Calculated properties

formula	symmetry	system	method	(0/-) CTL above the VBM [eV]	(0/-) CTL below the CBM [eV]
Sr₅Al₂Sb₆	Pnma, #62	Sn dopant on a Sb site (Sn(Sb)), 4c site (0.5, 0.25, 0.91)	hybrid DFT (HSE06)	0.28	1.01